crystal; system; theory; remark; result
amorphous SiO2 with 4.1 OH per nm²; "reaction O-H* + (O)2TaCl3* → (O)3TaCl2* + HCl (later ligand exchange; following O-H* + TaCl5 → O-TaCl4* + HCl and then O-H* + O-TaCl4* → (O)2TaCl3* + HCl; the grafted Ta is bonded to two O of the surface), 1.45 nm² cell"; HSE06-D3(BJ)//r2SCAN+rVV10; "r2SCAN+rVV10 missed its lab check on barriers; may be largely strain; one patch of a glass that a learned potential made"; "activation barrier 1.21 eV; reverse barrier (from the adsorbed products) 0.57 eV"
clean (001) surface of silicon with 2×1 periodicity; "reaction PH3(g) → PH2* + H* (dissociative adsorption; PH2 goes to the Si atom and H to the Ga atom) at the two atoms of one dimer (bare Si and bare Ga), surface supercell of 2.36 nm²"; RPBE//r2SCAN+rVV10; "r2SCAN+rVV10 missed its lab check on barriers; the adsorbed state is at another site"; activation barrier (from the adsorbed state) 1.08 eV
fluorinated anatase TiO2(101), with 5.2 terminal F and 5.2 bridging F per nm²; etch step *TiF2 + *O + HF(g) + H2O(g) → *TiF2-F + *O-H + H2O(g) (HF splitting its H-F bond over TiF2 and O, with H2O as the proton's relay), cell area 1.16 nm²; r2SCAN+rVV10; "not checked against measurements; a higher saddle may lie on the way; the saddle covers only a later part of the step"; "activation barrier (from the adsorbed state) 0.66 eV; transition-state energy (relative to the separated reactants) -0.31 eV; overall barrier (largest rise from any state to a later one, desorption included) 1.40 eV"
β-Si3N4(0001) slab covered with 6.0 F/nm² and 6.0 NH/nm²; etch step (*N)2(*NH)SiF + CH3F(g) → (*N)2SiF2 + *NH(CH3) (CH3F breaking the Si-N back bond (to *NH)), in-plane cell area of 1.50 nm²; HSE06-D3(BJ)//r2SCAN+rVV10 with a CCSD(T) cluster correction; "r2SCAN+rVV10 missed its lab check on barriers; a lower path may exist"; "activation barrier (from the adsorbed state) 4.07 eV; transition-state energy (relative to the separated reactants) 3.74 eV; reverse barrier (from an intermediate) 2.62 eV; overall barrier (largest rise from any state to a later one) 4.07 eV"
bare NiAl(110); reaction MoO2Cl2 → MoO2Cl* + Cl*, 0.92 nm² cell; optB88-vdW//r2SCAN+rVV10; "r2SCAN+rVV10 missed its lab check on barriers; a higher saddle may lie on the way; a structure isn't fully relaxed"; activation barrier (from the adsorbed state) 0.21 eV
bare Ru(0001) surface; "reaction Hf(NMe2)4 → C8H23HfN4* + H* (by C-H scission; Hf(NMe2)4 = tetrakis(dimethylamido)hafnium) at a full inhibitor layer of CF3COOH (bound by CF3COOH → C2O2F3* + ½ H2; 6.3 per nm²), less one molecule per cell,, supercell area of 1.57 nm²"; r2SCAN+rVV10; "not checked against measurements; the adsorbed precursor is ionized, so this holds only at about one per cell"; activation barrier (from the adsorbed state) 0.87 eV
H-covered 3C-SiC(001)-2×1; reaction CH3(g) + H* → CH4(g) (abstraction by a radical) at a surface Si atom, surface supercell of 1.52 nm²; RPBE//r2SCAN+rVV10; r2SCAN+rVV10 missed its lab check on barriers; "activation barrier (from the adsorbed state) 0.12 eV; transition-state energy (relative to the separated reactants) 0.20 eV; reverse barrier (from the adsorbed products) 1.28 eV; overall barrier (largest rise from any state to a later one, desorption included) 0.20 eV"
(111) surface of silicon with one H atop every top-layer Si atom; etch step (*Si)SiCl3 + HF(g) + H2O(g) → *SiH + H2O(g) + SiCl3F(g) (HF breaking the last Si-Si back bond, with H2O as the proton's relay), cell area 1.15 nm²; RPBE//r2SCAN+rVV10; "r2SCAN+rVV10 missed its lab check on barriers; a higher saddle may lie on the way; the saddle covers only a later part of the step"; "activation barrier (from the adsorbed state) 2.04 eV; transition-state energy (relative to the separated reactants) 1.80 eV"
otherwise clean Si(001)-2×1, with one Ge atom just under the site; reaction H* + H* → H2(g) (recombinative desorption) at neighbouring atoms of two dimers in one row (Si-H and Si-H), 2.36 nm² cell; rev-vdW-DF2//r2SCAN+rVV10; "r2SCAN+rVV10 missed its lab check on barriers; a bare dimer is flat rather than buckled in some state"; "activation barrier 1.99 eV; reverse barrier (from the adsorbed products) 0.03 eV"
otherwise bare β2(2×4)-reconstructed GaAs(001) surface; "reaction AsH2* → AsH* + H* (decomposition of an adsorbed fragment; the group's H moves to a surface As atom that is three or more bonds from its site, and its As atom bonds to a surface Ga atom that is two bonds from its site) at a threefold atom at the trench's edge and the dimer atom that it bears (Ga-AsH2 and As-H), surface supercell of 2.55 nm²"; rev-vdW-DF2//r2SCAN+rVV10; r2SCAN+rVV10 missed its lab check on barriers; "activation barrier 1.28 eV; reverse barrier 0.70 eV"
bare Cu(111) surface; reaction SiMe2(NMe2)2 → SiMe2(NMe2)* + NMe2* (SiMe2(NMe2)2 = bis(dimethylamino)dimethylsilane), supercell area of 0.88 nm²; rev-vdW-DF2//r2SCAN+rVV10; "r2SCAN+rVV10 missed its lab check on barriers; a lower path may exist; crowded by its periodic images"; "activation barrier (from the adsorbed state) 1.39 eV; transition-state energy (relative to the separated reactants) 0.62 eV"
Mo(110) with 3.6 Cl per nm² on its terrace; etch step *MoCl2 + *Cl → MoCl3(g) (the Mo is an adatom, and takes Cl from the terrace), 1.12 nm² cell; rev-vdW-DF2//r2SCAN+rVV10; "not checked against measurements; a higher saddle may lie on the way; other bonds change too"; "activation barrier 1.20 eV; reverse barrier (from the adsorbed products) 0.07 eV"
pristine monoclinic HfO2(-111); etch step CHF3(g) → CF2 (near the surface, with no covalent bond to it) + F (on 1 Hf) + H (on 1 O) (CHF3 breaking its C-F bond), cell area 1.31 nm²; r2SCAN+rVV10; "not checked against measurements; a lower path may exist"; "activation barrier (from the adsorbed state) 1.12 eV; transition-state energy (relative to the separated reactants) 0.36 eV; reverse barrier 0.15 eV; overall barrier (largest rise from any state to a later one) 1.12 eV"
otherwise clean GaN(11-20); "reaction H2O(g) + H* → OH* + H2(g) (exchange with a surface group; the molecule's H atom bonds to the surface group's H atom, and the rest of the molecule stays on the surface) at a surface Ga atom, simulation cell of area 1.14 nm²"; rev-vdW-DF2//r2SCAN+rVV10; "not checked against measurements; the barrier may be largely the molecule's release from another site"; "activation barrier (from the adsorbed state) 1.76 eV; transition-state energy (relative to the separated reactants) 0.14 eV; reverse barrier (from the adsorbed products) 0.80 eV"
bare IrO2(110); etch step CH3Cl(g) → CH3 (on 1 Ir) + Cl (on 1 Ir) (CH3Cl breaking its C-Cl bond), 1.20 nm² cell; rev-vdW-DF2//r2SCAN+rVV10; "not checked against measurements; its electronic state is in doubt"; "activation barrier (from the adsorbed state) 0.90 eV; transition-state energy (relative to the separated reactants) -0.51 eV; reverse barrier 1.82 eV"
(111) surface of germanium with one Cl atop every top-layer Ge atom; etch step (*Ge)3GeCl + H(g) → (*Ge)2GeHCl + *Ge• (H• breaking the Ge-Ge back bond), cell area 1.25 nm²; HSE06-D3(BJ)//r2SCAN+rVV10 with a ωB97M-V cluster correction; "r2SCAN+rVV10 missed its lab check on barriers; semilocal DFT tends to lower or remove radicals' barriers; the saddle may be that of another motion"; "activation barrier (from the adsorbed state) 0.23 eV; transition-state energy (relative to the separated reactants) 0.22 eV; overall barrier (largest rise from any state to a later one) 0.23 eV"
OH-terminated amorphous Al2O3 (7.2 OH nm⁻²); reaction O-H* + Si2H6 → O-SiH2(SiH3)* + H2, supercell area of 1.11 nm²; optB88-vdW//r2SCAN+rVV10; "r2SCAN+rVV10 missed its lab check on barriers; includes a surface proton's move; one patch of a glass that a learned potential made; the slab has a lower form"; activation barrier (from the adsorbed state) 1.06 eV
β-phase ZrF4(100); ligand transfer F* + HI → I* + HF, which hands I to a top Zr atom (originally bonded to 6 F), cell area 1.54 nm²; ωB97M-V//r2SCAN+rVV10; "r2SCAN+rVV10 missed its lab check on barriers; a lower path may exist"; "activation barrier (from the adsorbed state) 0.86 eV; transition-state energy (relative to the separated reactants) 0.26 eV; reverse barrier (from the adsorbed products) 0.32 eV; overall barrier (largest rise from any state to a later one, desorption included) 1.02 eV"
Al2SiO5 (amorphous); reaction Si-O + NH3 → Si-NH2 + H-O of one molecule with one Si-O bond, at a representative 1.57 Å Si–O bond, attacked Si coordinated by 4 O, leaving O by 1 Si and 1 Al, Si–O–Al angle 162°; r2SCAN on r2SCAN+rVV10 geometries; "barely checked against measurements; a learned potential made the glass; other bonds change too; probably about 0.2 eV too low, to judge by coupled cluster on molecules; the search is unsure in glasses with a metal; includes the molecule's move from another atom, where it may react more easily; the attacked bond doesn't fully break"; activation barrier (from the molecule's lowest state beside the bond) 3.81 eV
W(110) + 0.9 O nm⁻² (terrace); etch step *WO2 + *O → WO3(g) (the W is an adatom, and takes O from the terrace), cell area 1.13 nm²; rev-vdW-DF2//r2SCAN+rVV10; "not checked against measurements; a higher saddle may lie on the way"; "activation barrier 1.14 eV; reverse barrier (from the adsorbed products) 0.26 eV; overall barrier (largest rise from any state to a later one, desorption included) 6.75 eV"
Ag(111) + 0.9 Cl nm⁻² (terrace); etch step *Ag + *Cl → AgCl(g) (the Ag is an adatom, and takes Cl from the terrace), cell area 1.15 nm²; RPBE//r2SCAN+rVV10; "not checked against measurements; the saddle may be that of another motion"; "activation barrier 0.05 eV; reverse barrier (from the adsorbed products) 0.02 eV; overall barrier (largest rise from any state to a later one, desorption included) 1.08 eV"
amorphous InGaZnO4 with a surface OH concentration of 6.9 per nm²; "reaction O-SnMe(NMe2)2* + H2O → O-SnMe(NMe2)(OH)* + HNMe2 (co-reactant's ligand exchange; following O-H* + SnMe(NMe2)3 → O-SnMe(NMe2)2* + HNMe2; the grafted Sn is bonded to two O of the surface), surface supercell of 1.16 nm²"; RPBE//r2SCAN+rVV10; "r2SCAN+rVV10 missed its lab check on barriers; a higher saddle may lie on the way; one patch of a glass that a learned potential made"; "activation barrier (from the adsorbed state) 0.41 eV; transition-state energy (relative to the separated reactants) 0.03 eV; reverse barrier (from the adsorbed products) 0.54 eV; overall barrier (largest rise from any state to a later one, desorption included) 0.41 eV"
(010)-oriented β-Ga2O3 with a hydroxylated surface, 5.8 terminal and 5.8 bridge-bonded OH per nm²; reaction O-H* + SnCl4 → O-SnCl3* + HCl (first ligand exchange), surface supercell of 1.37 nm²; HSE06-D3(BJ)//r2SCAN+rVV10; "r2SCAN+rVV10 missed its lab check on barriers; the saddle covers only part of the step"; "activation barrier (from the adsorbed state) 1.36 eV; transition-state energy (relative to the separated reactants) -0.53 eV; reverse barrier (from the adsorbed products) 0.10 eV; overall barrier (largest rise from any state to a later one, desorption included) 1.42 eV"
Cu2O(100) with a bridging OH density of 5.6 nm⁻², as a model of the native oxide on Cu; reaction O-H* + Ru(EtCp)(NC4H4) → O-Ru(EtCp)* + pyrrole (Ru(EtCp)(NC4H4) = (ethylcyclopentadienyl)(pyrrolyl)ruthenium), supercell area of 1.43 nm²; HSE06-D3(BJ)//r2SCAN+rVV10; "r2SCAN+rVV10 missed its lab check on barriers; a higher saddle may lie on the way"; "activation barrier (from the adsorbed state) 1.69 eV; transition-state energy (relative to the separated reactants) 0.41 eV"